Computed values

Si(OEt)4 adsorbed on bare anatase TiO2(101), coverage 0.52 per nm², intact by r²SCAN+rVV10 (remark: at best metastable, as a reacted form is lower in r2SCAN+rVV10) => shortest interfacial O-Ti bond, adsorbate O to substrate Ti 2.31 angstrom, largest C-O bond length change, adsorbed minus free molecule 0.056 angstrom, largest Si-O bond length change, adsorbed minus free molecule 0.047 angstrom
gaseous InH(OiPr), name: hydrido(isopropoxo)indium by ωB97M-V//ωB97X-D3(BJ) (remark: not checked against measurements) => first vertical ionization energy 7.70 eV, ionization energy (adiabatic) 6.69 eV, vertical electron affinity 1.32 eV, adiabatic electron affinity (AEA) 1.88 eV, anion vertical detachment energy 2.26 eV
Si3H8* + Br* → SiH3SiH2SiH2* + HBr* on Si-terminated TaSi2(10-12) by rev-vdW-DF2 (remark: this method missed its lab check) => E_a relative to separately adsorbed reactants 1.53 eV
MFM capacitor at 0 V (ferroelectric: tetragonal P4mm BaTiO3 (001), both electrodes: Pt (001)), 21 cation planes thick, ending in TiO2, fcc Pt strained to fit the film, abrupt single-domain model by RPBE on r²SCAN+rVV10 geometries (remark: not checked against measurements; carriers spilled into the film in r2SCAN+rVV10, so barriers and fields reflect a pinned band edge, not the interface) => electric field in the film perpendicular to the interfaces (positive in the polarisation direction) -1.3 MV/cm
8-formula-unit SrHfO3 perovskite supercell with 1 Ta substituted for Hf and 1 N for O, most stable configuration found, fully relaxed, P1 symmetry, pseudocubic a ≤ b ≤ c by r²SCAN+rVV10 (remark: this method missed its lab check; the cell is polar, so this may be a frozen ferroelectric's response) => frequency of the a-polarised soft phonon 196 cm⁻¹, soft phonon frequency for polarization along b 200 cm⁻¹, soft-mode frequency along the c axis 200 cm⁻¹, soft-mode dielectric strength normalised to the sum over all polar phonons (E ∥ a) 0.37, relative weight of the soft mode in the phonon part of the permittivity (E ∥ b) 0.11, ratio of the soft-mode dielectric strength to the ionic permittivity along c 0.20
amorphous In-Ga-Zn oxide (In:Ga:Zn = 1:1:4), O atom (bonded to 1 In, 1 Ga and 2 Zn; 2.78 Å from the defect) at an O vacancy (charge 0; the missing O was bonded to 1 In, 1 Ga and 1 Zn; nearest metals In at 1.1 Å, Zn at 1.8 Å, Ga at 2.9 Å, Zn at 3.1 Å and Zn at 3.3 Å) by r2SCAN (remark: such values missed their lab check; a learned potential made the glass) => ¹⁷O QCC (C_Q) -2.18 MHz, η_Q 0.56
reaction Ti(NH2)CpCl2* → TiCpCl2* + NH2* on N/Ti-terminated TiN(100) by harmonic transition-state theory on RPBE//rev-vdW-DF2 => log10 of the rate constant of the forward reaction in s⁻¹ at 200 °C 5.1, log10 of the rate constant of the forward reaction in s⁻¹ at 300 °C 6.4, log10 of the rate constant of the forward reaction in s⁻¹ at 400 °C 7.4, log10 k_b (s⁻¹ per site, unit coverages) at 300 °C 6.0
4H-SiC, Ru interstitial, 4H polytype, charge -2, atom: Ru with 4 C at 2.09 to 2.11 Å and 6 Si at 2.26 to 2.28 Å, part of the defect by HSE06 ΔSCF on r²SCAN geometries (remark: such values missed their lab check, which had only other elements) => Ru 3d core-level binding energy shift relative to substitutional Ru on the Si site in charge state 0 -3.02 eV
Si on Ti's site in a stack of monoclinic HfO2(001) between Ti3AlC(001) electrodes, in the electrode's outer plane at interface 1, at a site bonded to 4 Al + 1 C + 1 O, 7.5×10¹³ per cm² by PBEsol (remark: one site in one model; includes another atom's leaving its site; not checked against measurements) => formation energy with electrons exchanged at the electrode Fermi level and atoms exchanged with silicon and hcp titanium 1.36 eV
MnP-type IrSi in Pnma by r²SCAN+rVV10//rev-vdW-DF2 (remark: has imaginary modes) => enthalpy of formation at 298 K (harmonic approximation) -0.722 eV/atom
amorphous In-Zn oxide (In:Zn = 1:1), O atom (bonded to 2 In and 2 Zn at 2.02 to 2.34 Å), defect-free, quenched sample 3 by r2SCAN (remark: such values missed their lab check; a learned potential made the glass) => ¹⁷O QCC (C_Q) -2.65 MHz, η_Q 0.85
scission of a ring bond in cyclo[CCCH2CH2CCCH2CH]*, yielding CCH2CH2CCCH2CHC*, on Ir(111) by RPBE//rev-vdW-DF2 (remark: not checked against measurements) => Δ_rE for separately adsorbed species -0.93 eV
gaseous AlMe2(CF3) by PBE0-D3(BJ) => minimum Al-C distance from the central atom to a ligand 1.941 angstrom, longest Al–C coordination distance at the Al center 2.036 angstrom, central Al atomic charge from intrinsic atomic orbitals 1.13 e, central-atom Al charge from Bader charge analysis 2.30 e
wurtzite GaN in P63mc, Be on Ga's site, charge -1, atom: N with 1 Be at 1.83 Å and 3 Ga at 1.93 Å, 1.8 Å from the defect by HSE06 ΔSCF on r²SCAN geometries (remark: such values missed their lab check) => E_B(N 1s) − E_B(N 1s, perfect crystal) -0.84 eV
gaseous CoCp(C2H4)2⁻, doublet, anion of: (cyclopentadienyl)bis(ethylene)cobalt by ωB97X-D3(BJ) => Hirshfeld charge q(Co) 0.08 e, Cp ligand charge (Hirshfeld) -0.46 e, Hirshfeld charge on each ethylene ligand -0.31 e, Hirshfeld N_α − N_β for the Co atom 1.42, Hirshfeld ρ_spin(Cp) 0.09, Hirshfeld spin population on each ethylene ligand -0.26
Mn at the Σ5 (001) twist grain boundary in fcc Cu, substituting on the most compressed Cu site, one solute atom per 0.64 nm² by r2SCAN (remark: this method missed its lab check) => segregation energy relative to a substitutional site in bulk Cu (negative = favorable segregation) 0.05 eV
amorphous InGaZnO_x (In/Ga/Zn molar ratio 1/1/2), O vacancy holding two H (charge +1; as H2; the missing O was bonded to 2 In and 2 Zn; nearest metals In at 2.1 Å, Zn at 2.3 Å, In at 2.6 Å, Zn at 3.0 Å and Ga at 3.4 Å) by LAK on r²SCAN geometries (remark: not checked against measurements; a learned potential made the glass; it may ionize in a larger cell; this form is never the stable one in HSE06) => root-mean-square width of the entire electron spin resonance spectrum arising from indium, gallium and hydrogen hyperfine interactions 580.3 mT, residual In, Ga and H hyperfine-induced ESR width without the dominant nucleus (SD of the full spectrum about its centre) 22.6 mT, spin participation ratio (as a fraction of a cell of about 160 atoms) 0.031
Si(100)-(2×1), with one OH and one H on each dimer, and every OH on the same side of the row versus methylated amorphous SiO2 (a model of SiOCH), with 2.8 Si-CH3 and 1.4 OH per nm², initial uptake of bis(ethylcyclopentadienyl)ruthenium after the inhibitor (dimethylamino)trimethylsilane (100 Pa; a full layer wherever it stays), p_precursor = 10 Pa by transition-state theory on r²SCAN+rVV10 (no better than guessing on published processes) (remark: this method missed its lab check on sticking probabilities; first steps on ideal surfaces, not a film's selectivity; one patch of a glass that a learned potential made; the slab may have a lower form; this approach missed its lab check on selectivity; uptake on hydroxylated Si may be too low) => log10 of the uptake rate on hydroxylated Si over that on SiOCH (150 °C) -53.1, log10 of the uptake rate on hydroxylated Si over that on SiOCH (250 °C) -44.4, log10 of the uptake rate on hydroxylated Si over that on SiOCH (350 °C) -38.2
F-substituted a-HfO2, 5.0 of the initial 6.7 OH per nm² exchanged for F, reaction OH(surface) + HF(g) → F(surface) + H2O(g), surface area of 1.20 nm² per cell by rev-vdW-DF2//r²SCAN+rVV10 (remark: not checked against measurements; a rebuilt layer, which a real surface needn't reach; one patch of a glass that a learned potential made) => mean energy of reaction for building up this coverage from zero -0.43 eV, mean ΔE_rxn from 3.3 nm⁻² up to this coverage -0.27 eV
HCl on a free-standing WSe2 monolayer, molecular adsorption, coverage 0.66 nm⁻² by rev-vdW-DF2//r²SCAN+rVV10 (remark: not checked against measurements) => adsorption energy E_ads (negative = exothermic) -0.16 eV
aqueous half-reaction [Sn(H2PO4)(OH)3(H2O)2] + 2 H⁺ + 2 e⁻ ⇌ [Sn(HPO4)(H2O)3] + 2 H2O, ligand, in any protonation state: phosphate by DLPNO-CCSD(T)/CBS//B3LYP-D4 plus ωB97M-V/SMD solvation with no outer waters (remark: the same calculation in ωB97M-V/SMD missed its lab check; the method's mean absolute error on like measurements is 0.29 V) => standard potential E° vs. SHE 0.28 V
(110)-oriented silicon terminated with one hydrogen per topmost surface atom, SiHCl3 adsorbed, A = 1.25 nm² per cell by r²SCAN+rVV10 => change in the surface-normal dipole moment per cell on adsorption, positive if its positive end is on the vacuum side 0.16 e Å, zero-point energy (ZPE) contribution to the adsorption energy 0.01 eV, ΔS_ads (harmonic, 250 °C, 1 bar) -148 J/(mol K)
amorphous InGaZnO4 generated with a cooling rate of 3 K/ps, Zn atom (bonded to 4 O; 3.80 Å from the defect) at an O vacancy (charge +2; the missing O was bonded to 2 In, 1 Ga and 1 Zn; nearest metals In at 2.4 Å, In at 2.5 Å, Zn at 2.5 Å, Ga at 2.9 Å and Ga at 3.4 Å) by HSE06 on r²SCAN geometries (remark: such values missed their lab check; a learned potential made the glass) => ⁶⁷Zn quadrupole coupling constant (C_Q) 20.0 MHz
V2N in P-31m, Cu migration by the vacancy mechanism, on V's site, paired with a vacancy of V by PBEsol on r²SCAN geometries (remark: not checked against measurements) => vacancy–solute binding energy, positive for attraction 0.32 eV